* ordered Cd0.875Zn0.125Se0.625Te0.375 [P3m1, #156], neutral Te vacancy defect (Vac_Te) (site 3 of 3), 48-atom cell: DFT (r2SCAN) mean radial displacement of the defect's first coordination shell (positive outward) -0.396 angstrom, largest displacement of a host atom 0.710 angstrom
* CoFe2Se4 [C2/m, #12], (010) face, 8.7 Å film: DFT (r2SCAN) (remark: doubtful: it includes the strain energy of another functional's geometry) surface formation energy 0.43 J/m2
* Ni2C [I4/mcm, #140]: DFT-PBEsol electronic density of states near the Fermi level (within about 0.4 eV) 0.543 states/eV per atom
* RhSn2 [I4/mcm, #140], Sn-site Ga (Ga_Sn), 1 in 16: DFT (r2SCAN) a 6.417 angstrom, c-axis lattice parameter 5.667 angstrom, average distance from the dopant site to its 15 nearest neighbors 3.191 angstrom, change in average atomic volume -1.280 %
* SrZnC2N4 [P21/m], Si substituting for C (site 1 of 2), 1 in 8: LC-ωPBE theoretical largest spacing between adjacent energy levels near the Fermi level 8.635 eV, theoretical energy gap between occupied and unoccupied states 8.635 eV
* tungsten trisulphide [Pm-3m, #221]: vdW-DF-C09 shear modulus (VRH average) 43.83 GPa, Hill-averaged Young's modulus 115.5 GPa, c11 243.0 GPa, c12 36.34 GPa, c44 22.55 GPa, ν (Hill average) 0.317
* Mg2Hg4MnZnTe8 [I-42m, #121]: r²SCAN+rVV10 net magnetization 0.31 μB/atom
* GaAl4N2As3 [R3m], (11-20) surface, 7.3 Å film: hybrid DFT (HSE06) (remark: doubtful: the cells may differ in a second way, such as a distortion that only some of them made, so their differences needn't come from the stated change) valence band maximum below the vacuum level 5.48 eV